We ran r2SCAN meta-GGA on Ag2FeSiS4 (Pc) (spins parallel) and found that its net spin moment is 0.50 μB/atom.

When CoNi5 (#189) is calculated with PBEsol+DMFT, the largest lasting magnetic moment of any d shell in the paramagnetic regime is 1.263 Bohr magnetons, the maximum short-time (τ = 0) d-shell moment is 1.752 Bohr magnetons and the quasi-particle mass in units of the bare band mass is 2.458.

We ran HSE06 hybrid DFT on PtPdAgGa (#99) and found that its calculated electronic band gap is 0.00 eV.

We ran HSE06 hybrid DFT on BaLaTi2C5 (#123) and found that its calculated electronic band gap is 0.00 eV.

When YPdAu4 (#63) is calculated with HSE06 hybrid DFT, the mean density of states in a window of roughly ±0.4 eV centred on E_F is 0.269 states/eV per atom and the relative total energy (R3m phase taken as zero) is 16.66 meV per atom.

When SrMg2As2O8 (R-3) is calculated with revM06, the calculated electronic band gap is 7.66 eV.

When YCuO3 (#167) is calculated with SevenNet-0 (machine-learned potential) (remark: without LO-TO splitting), the top zone-centre optical mode is 540 cm-1.

When MoClI3 (P63mc) (on the lattice of HfClI3) is calculated with GW (G0W0@r2SCAN), the calculated electronic band gap is 2.77 eV.

We ran SevenNet-l3i5 (machine-learned potential) on ε-nickel nitride (+1% biaxial strain in the (10-10) plane) and found that its strain energy is 0.883 meV per atom and its mean in-plane stress σ_∥ (positive = tensile) is 1.423 GPa.

When BaSrIrMg (R3m) (+2.4% biaxial strain in the (0001) plane, other dimensions held) is calculated with OFR2, the mean density of states in a window of roughly ±0.2 eV centred on E_F is 0.743 states/eV per atom.

We ran r2SCAN+D3(BJ) on AlGaN2 (#156) (P3m1 order with 38% unlike pairs) (remark: doubtful: it includes the strain energy of another functional's geometry) and found that its energy relative to the P3m1 ordering with 25% unlike pairs is 0.219 meV per atom.

When C16H4Cl4N4 (#2) (+1% biaxial strain in the (001) plane) is calculated with r2SCAN+D3(BJ) (remark: doubtful), the directionally averaged hole effective mass (harmonic mean) is 1.711 m0.